Simulation summary

With binary-encounter-Bethe (BEB) theory on G0W0 levels//ωB97X-D3(BJ), we obtain for gaseous GeF3 (name: trifluorogermyl radical) (remark: not checked against measurements) a Maxwellian electron-impact ionization rate coefficient at T$_{e}$ = 2 eV of 2.7e-17 m³/s, a Maxwellian electron-impact ionization rate coefficient at T$_{e}$ = 3 eV of 3.7e-16 m³/s, a Maxwellian electron-impact ionization rate coefficient at T$_{e}$ = 5 eV of 3.8e-15 m³/s and a Maxwellian electron-impact ionization rate coefficient at T$_{e}$ = 10 eV of 2.8e-14 m³/s.